1. gas-phase reaction Si(CH3)3(N(CH3)2) + Si(OH)(OSiH3)3 → Si(OH)(CH3)3 + Si(OSiH3)3(N(CH3)2), second reactant: a molecular model of a lone silanol; surface modeled: silica: PBE0-D3(BJ)//ωB97X-D3(BJ) (remark: not checked against measurements) enthalpy of reaction at 298 K -7.8 kJ/mol
2. Mo_5/TaC(100) (clean surface), without surface reaction: PBEsol (remark: the same calculation in r2SCAN+rVV10 missed its lab check) energy of the heaped or upright form less the flat-lying form -0.16 eV
3. ilmenite-structured TbScO3, under stress-free conditions: HSE06 on r²SCAN+rVV10 geometries (remark: not checked against measurements; the ilmenite-type cell's phonons weren't tested) E − E_perovskite 236.0 meV per formula unit
4. ScRu2 (space group P63/mmc), single-crystalline, (10-11) top surface, in-plane current with I ⟂ [-12-10], specularity parameter p = 0 at all surfaces: r²SCAN + a Boltzmann size-effect model (remark: not checked against measurements; its bulk resistivity comes from a calculation that missed its lab check) 295 K resistivity of a square nanowire, 5 nm × 5 nm cross-section 66.6 micro-ohm cm, 295 K resistivity of a square nanowire, 10 nm × 10 nm cross-section 58.6 micro-ohm cm, 295 K resistivity of a square nanowire, 20 nm × 20 nm cross-section 54.7 micro-ohm cm
5. amorphous In-Ga-Zn oxide (In:Ga:Zn = 2:3:1), In atom (neighbours O at 2.06, 2.10, 2.16, 2.24, 2.27 and 2.36 Å; nearest metal Ga at 3.15 Å; 5.46 Å from the defect) at an O vacancy (charge +1; the missing O was bonded to 1 In and 2 Ga; nearest metals Ga at 1.7 Å, In at 2.1 Å, Ga at 2.3 Å, Ga at 3.2 Å and Ga at 3.7 Å): r2SCAN (remark: not checked against measurements; a learned potential made the glass; this method's Ga and In couplings were 30 to 70% too small in two measured radicals; the isotropic part lacks core polarization; this form is never the stable one in HSE06) isotropic part of the ¹¹⁵In hyperfine tensor 56.6 MHz, ¹¹⁵In A-tensor principal value (smallest by absolute value) 54.3 MHz, middle eigenvalue of the In-115 hyperfine matrix (ordered by magnitude) 54.6 MHz, principal hyperfine parameter A_ii of ¹¹⁵In (largest in magnitude) 60.9 MHz
6. sapphire (Al2O3), O_i–O_i complex, C2 geometry, q = 0: HSE06 at r²SCAN's lattice (remark: the structure may be metastable in r2SCAN) bond length O-O (the 2nd shortest at the defect) 1.346 Å, shortest O–O bond length at the defect 1.346 Å
7. Hf0.5Zr0.5O2 + 6.25 at.% Ge (cation basis), orthorhombic Pbca, antipolar, epitaxially strained to the (001) plane of the polar phase at -1% biaxial strain, in its own lowest-energy orientation, single Hf15Zr15Ge2O64 SQS: PBEsol (remark: not checked against measurements) computed band gap E_g (counting any defect levels) 3.39 eV
8. InGaZnO4 (space group P2/m), F_i–H_i complex, Ga and Zn ordered in rows, charge 0, C1 symmetry, local vibrational mode: the highest of 6, mainly a stretch of O-H: r2SCAN harmonic vibrational frequency 3629 cm-1, harmonic wavenumber for a supercell of 84 lattice sites with single-k-point sampling 3618 cm-1, harmonic frequency with the defect's H replaced by D 2642 cm-1, harmonic wavenumber after ¹⁶O → ¹⁸O isotopic substitution of one oxygen atom 0.97 Å from the defect's hydrogen 3618 cm-1
9. IrAl (space group Pm-3m), free-standing 1.85 nm diameter [100] nanowire, 60 atoms per repeat, as Al30Ir30, 300 K, current along the wire: RPBE on rescaled r²SCAN geometries (remark: not checked against measurements; the k-mesh may miscount a channel) ballistic conductance 22.0 G₀, G_ballistic/A 0.619 ×10¹⁵ S/m², area-normalized ballistic conductance relative to bulk 1.79, electrical conductivity normalized to the bulk value for the same constant relaxation time 1.48
10. an adatom of H on free-standing monolayer SnO: r²SCAN+rVV10 (remark: not checked against measurements) neutral defect formation energy referenced to H2 gas 1.28 eV
11. an adatom of Co on free-standing monolayer 2H-WS2: HSE06 (remark: a hybrid suits the metal reservoir poorly; not checked against measurements) E_form of the neutral defect relative to bulk hcp Co 2.47 eV
12. single Ir atom on unsupported 1H-phase MoTe2 monolayer with one substitutional O at an upper-face Te site: HSE06+rVV10 on r²SCAN+rVV10 geometries (remark: the same calculation in r2SCAN+rVV10 missed its lab check) binding energy at the global-minimum site with respect to the free atom, positive if bound 5.17 eV, relative energy of the deepest site (zero: adatom on pristine sheet) -1.81 eV
13. gas-phase reaction Sn(NEt2)4 → Sn(NHEt)(NEt2)3 + C2H4: PBE0-D3(BJ) (remark: not checked against measurements) reaction enthalpy at 298 K 84.9 kJ/mol, ΔS_rxn at 298 K and 1 bar 188 J/(mol K)
14. gas-phase dissociative electron attachment e⁻ + GeH2Ph → GeH2⁻ + Ph: ωB97M-V//ωB97X-D3(BJ) (remark: not checked against measurements) E_th (thermochemical, 0 K) 1.57 eV
15. HfZrO4 (space group Pc), P_i, ordered alloy, lowest-energy configuration along the migration path: PBEsol (remark: a rival form or path lies close; not checked against measurements) P_min (q = -1, E_F at VBM), lowest principal value of the elastic dipole tensor P_ij (P > 0 for expansion) 9.1 eV, intermediate principal double-force moment of the defect (elastic dipole, positive = expansive), charge -1, Fermi level at the top of the valence band 25.1 eV, highest principal component of the elastic dipole tensor, P_max (charge state -1, Fermi level at the valence band maximum, positive for expansion of the host) 32.3 eV
16. single gas-phase pair of neutral Ni and Ru atoms, ruthenium projectile, nickel target at rest, energies in the laboratory system, classical scattering by the repulsive branch of the lowest state identified: scalar-relativistic r²SCAN (remark: not checked against measurements) nuclear stopping cross section at 272 eV 473 eV Å², nuclear stopping cross section at 817 eV 916 eV Å², nuclear stopping cross section at 2722 eV 1740 eV Å², nuclear stopping cross section at 8166 eV 2860 eV Å²